{"compound": "La₆PdAu₂C", "space_group": "P2₁/c, no. 14", "method": "r2SCAN meta-GGA", "orbital-resolved DOS at E_F for La 5d (eV⁻¹ per La atom)": 1.13, "orbital-resolved DOS at E_F for La 4f (eV⁻¹ per La atom)": 0.099, "orbital-resolved DOS at E_F for Pd 4d (eV⁻¹ per Pd atom)": 0.13, "orbital-resolved DOS at E_F for Au 5d (eV⁻¹ per Au atom)": 0.067, "orbital-resolved DOS at E_F for C 2p (eV⁻¹ per C atom)": 0.19}
{"compound": "Sr₂NiRhSn₄", "space_group": "Amm2, no. 38", "method": "r2SCAN meta-GGA", "orbital-resolved DOS at E_F for Sr 4d (eV⁻¹ per Sr atom)": 0.29, "orbital-resolved DOS at E_F for Ni 3d (eV⁻¹ per Ni atom)": 0.45, "orbital-resolved DOS at E_F for Rh 4d (eV⁻¹ per Rh atom)": 0.46, "orbital-resolved DOS at E_F for Sn 5s (eV⁻¹ per Sn atom)": 0.054, "orbital-resolved DOS at E_F for Sn 5p (eV⁻¹ per Sn atom)": 0.33}